First-principles data

PBEsol gives a single gold adatom at the B-type step edge, with its triangular microfacet, on rhodium (111) an adsorption energy difference between the foot of the step and the terrace (step minus terrace, negative if the step is favored) of -0.712 eV.
r2SCAN+rVV10 gives a single Fe adatom at a square-microfacet (A-type) step on the Co(0001) surface an adsorption energy difference between the foot of the step and the terrace (step minus terrace, negative if the step is favored) of -0.512 eV.
RPBE gives a single iridium adatom at the B-type step edge, with its triangular microfacet, on aluminum (111) (remark: the adatom is metastable, as it's lower once it enters or rearranges the surface) an adsorption energy difference between the foot of the step and the terrace (step minus terrace, negative if the step is favored) of -1.298 eV.